Simulation summary

A Sn_Zn center in wolframite-type zinc tungstate (substituted fraction x = 1/4) was studied in DFT-HSE06, where its calculated largest energy gap near the Fermi level equals 2.187 eV and its calculated energy gap between occupied and unoccupied states equals 2.033 eV.
Within DFT-HSE06, monoclinic Cd3SbBr3 (Pm, no. 6) is found to have a calculated largest energy gap near the Fermi level of 1.261 eV and a calculated energy gap between occupied and unoccupied states of 1.261 eV.